Computed values

amorphous SiO2 with 4.1 OH groups/nm², Cl atom (in Cl2Si; bonded to Si; one of 2 alike) of the adsorbed product of the step O-H* + O-SiCl3* → (O)2SiCl2* + HCl (earlier: SiCl4 binds at O-H and loses Cl as HCl), areal coverage of 0.69 per square nanometer | PBEsol ΔSCF on r2SCAN+rVV10 geometries (remark: not checked against measurements; one small patch, and a learned potential made the glass; the surface is metastable, as it has a lower form; the product may have lower forms) | core-level Cl 2p3/2 binding-energy shift (relative to Cl bonded to Si in gaseous SiCl4) -0.60 eV